Simulation summary

- β-gallium sesquioxide, pair made of a substitutional Fe impurity at the Ga site and a substitutional Ca impurity at the Ga site, -1 charge state, spin-5/2, at Ga sites with 6 and 6 O neighbors at average distances of 2.00 and 2.00 Å respectively, near-C1 symmetry: DD-PBE0 on HSE06 geometries total net spin on calcium atoms 0.00 electrons, total net spin on iron atoms 4.30 electrons, total net spin on gallium atoms 0.04 electrons, total net spin on oxygen atoms 0.66 electrons